Computed values

| compound | system | functional | remark | result |
|---|---|---|---|---|
| Si_2Ge≡Ge• dangling bond with added Cl, near the SiO$_2$/relaxed Si$_{0.25}$Ge$_{0.75}$(001) interface | 1.4 Å from interface 1 on the Si$_{0.25}$Ge$_{0.75}$ side | HISS | one site in one model; the site was built around H, so may be tight; a lower structure may be missing; not checked against measurements | energy gain on capture of a free Cl atom (positive if bound) without change of the charge state 0 2.96 eV; Cl binding energy E$_b$ (free-atom reference, E$_F$ at the Si$_{0.25}$Ge$_{0.75}$ VBM, positive = bound) 2.91 eV; Cl binding energy relative to the gas-phase atom (positive when bound, E$_F$ midway between the VBM and CBM of Si$_{0.25}$Ge$_{0.75}$) 2.96 eV; E$_b$ vs. free Cl atom (E$_F$ = E$_c$ of Si$_{0.25}$Ge$_{0.75}$, > 0 if bound) 2.63 eV |
| HfF4(-111) | reaction Hf* + 4 F* + 3 Zn(C2H5)2(g) → Hf vacancy + HfF(C2H5)3(g) + 3 ZnF(C2H5)(g) at a top Hf atom (originally bonded to 6 F), 1.78 nm² cell | ωB97M-V//r²SCAN+rVV10 | r2SCAN+rVV10 missed its lab check on which materials etch | overall reaction energy, normalised to the number of atoms removed 6.48 eV |
| hydroxylated bixbyite In2O3(111), with 3.4 bridging OH per nm² | surface In atom (bonded to 5 O; 1.5 Å below the adsorbate-free surface's top heavy atom) beside the adsorbed product of the step O-H* + AlCl3 → O-AlCl2* + HCl, coverage 0.56 per nm² | HSE06 ΔSCF on r²SCAN+rVV10 geometries | its lab check passed, but had no case like this; the product may have lower forms | In 3d5/2 binding energy shift relative to the substrate peak 0.56 eV |
| amorphous In-Ga-Zn oxide (In:Ga:Zn = 1:2:1) | O atom (bonded to 2 Ga and 1 Zn at 1.84 to 1.94 Å), defect-free, quenched sample 5 | r2SCAN meta-GGA | such values missed their lab check; a learned potential made the glass | oxygen-17 quadrupolar coupling C_Q 6.08 MHz; quadrupolar asymmetry parameter η$_Q$ 0.21 |